[hybrid DFT (HSE06)] ordered Mg0.125Zn0.875Se (space group F-43m), rhodium substitutional on magnesium, an ordered alloy: E_ZPL (hole capture, initial charge -1) = 2.11 eV, E_rel (h⁺ capture at q = -1) = 0.29 eV, mean phonon energy ħω for hole capture at q = -1 = 20 meV, Huang–Rhys factor (lower bound) for hole capture in the -1 charge state = 14.8, classical barrier height Eb for nonradiative h⁺ capture at q = -1 = 2.86 eV, emission peak energy for radiative hole capture in charge state -1 = 1.82 eV
[r²SCAN+rVV10] initially bare Au(100), after adsorbing 11.9 Cl per nm², 1.34 nm² cell (remark: a rebuilt layer, which a real surface needn't reach; from a provisional projection): mean ICOHP for Cl-Au pairs where the added Cl binds to 1 Au = -2.92 eV, mean BO(Cl–Au) by ICOBI, added Cl bonded to 1 Au = 0.49
[PBEsol on HSE06 geometries] MgO, vacancy-sodium pair (V_O–Na_Mg), charge 0, spin 1/2, about C4v symmetry, nucleus: O with 5 Mg at 2.02 to 2.11 Å and 1 Na at 2.21 Å, 4.8 Å from the atom with the most spin, mean of 4 alike: isotropic hyperfine interaction with the oxygen-17 nucleus = -9.17 MHz, ¹⁷O anisotropic HFCC A_aniso (A∥ = A_iso + 2A_aniso) = -1.79 MHz, electric quadrupole interaction constant eQV_zz/h of O-17 = 1.10 MHz, atomic spin population (Voronoi partitioning) = 0.012 electrons
[DFT (r2SCAN)] CuAl2 (space group I4/mcm), Ru_Cu + N_i defect complex, θ phase structure, 96-site supercell, 3.22 Å apart, sharing 2 host neighbours, N beside 4 Al: shortest N-Al interatomic distance = 1.88 angstrom